DFT results

HSE06 gives Ti₃NbC₄ (space group R3̄m, rhombohedral) an incompressibility of 290 GPa.
PET-MAD-S 1.6 (machine-learned potential) predicts that GaAlSSe₂ (space group Cc, monoclinic) has an incompressibility of 34 GPa.
PET-OMAD-S+D3(BJ) (machine-learned potential) gives CaAsS₃ (space group R3̄, rhombohedral) an incompressibility of 30 GPa.
PBEsol predicts that LiInO₂ (space group I4̄2d, tetragonal) has an incompressibility of 73 GPa.
MACE-MPA-0 (machine-learned potential) gives VTa5Pt2 (space group P-4m2) an incompressibility of 280 GPa.
HSE06+D3(BJ) predicts that Sn₂PtS₄Se₂ (space group P3m1, trigonal) has an incompressibility of 48 GPa.
LDA gives cubic perovskite KTaO₃ (initialized in Pm-3m symmetry) an incompressibility of 220 GPa. Measurements on KTaO3 (Pm-3m) find a bulk modulus of 235 GPa (cubic perovskite, adiabatic).
HSE06 gives MoGeO₂ (space group C2/m, monoclinic) an incompressibility of 159 GPa.
PET-OMAD-S (machine-learned potential) predicts that TiPtAl₅ (space group P4/mmm, tetragonal) has an incompressibility of 114 GPa.
r2SCAN gives HgInPSe (space group R3m, rhombohedral) an incompressibility of 58 GPa.
PET-OMAD-S+D3(BJ) (machine-learned potential) predicts that LiAlI₄ (space group I4̄, tetragonal) has an incompressibility of 12 GPa.
PET-OMAD-S (machine-learned potential) gives Hf4CN3 (space group Pmmm) an incompressibility of 258 GPa.